DFT results

DFT (r2SCAN) gives Sc₆Sn₂N [Fm3̄m, No. 225] a heat of formation of -0.9 eV atom⁻¹.